DFT results

Within HSE, a Ti–P defect pair (Ti_Si–P_C) in 4H-SiC (4H polytype, charge 0, spin 1/2, on the quasi-cubic site of C and the quasi-cubic site of Si, about Cs symmetry, nucleus: Si with 4 C at 1.83 to 1.90 Å, 3.23 Å from the atom with the most spin, mean of 2 alike) (remark: not fully relaxed; the isotropic part lacks core polarization) is found to have a Fermi-contact hyperfine coupling a for silicon-29 of -14.6 MHz and a ²⁹Si anisotropic HFCC A_aniso (A∥ = A_iso + 2A_aniso) of -1.04 MHz.

A Ni–Sn defect pair (Ni_i–Sn_Si) in c-Si (charge +1, spin 1/2, about Cs symmetry, nucleus: Si with 3 Si at 2.34 to 2.36 Å, 1 Ni at 2.38 Å and 1 Sn at 2.66 Å, 2.38 Å from the atom with the most spin, mean of 2 alike) was studied in PBEsol on HSE06 geometries (remark: sensitive to the k-mesh; the isotropic part lacks core polarization), where its Fermi-contact hyperfine coupling a for silicon-29 equals -1.88 MHz and its ²⁹Si anisotropic HFCC A_aniso (A∥ = A_iso + 2A_aniso) equals -3.19 MHz.

An O–Hf defect pair (O_N–Hf_Si) in β-Si3N4 (charge 0, spin 1/2, on the N site with 3 Si at a mean 1.73 Å, about Cs symmetry, nucleus: Si with 4 N at 1.68 to 1.76 Å, 2.95 Å from the atom with the most spin, mean of 2 alike) was studied in r²SCAN on HSE06 geometries (remark: this charge is never the stable one; the isotropic part lacks core polarization), where its Fermi-contact hyperfine coupling a for silicon-29 equals -4.98 MHz and its ²⁹Si anisotropic HFCC A_aniso (A∥ = A_iso + 2A_aniso) equals -3.70 MHz.